Computed values

h-BN [P63/mmc], As on N's site by r²SCAN+rVV10 → minimum As–B interatomic distance in charge state +1 1.92 Å, off-center distance of the As dopant, charge state +1 1.13 Å, minimum As–B interatomic distance in charge state 0 1.90 Å, off-center distance of the As dopant, charge state 0 1.06 Å, minimum As–B interatomic distance in charge state -1 1.93 Å, off-center distance of the As dopant, charge state -1 1.20 Å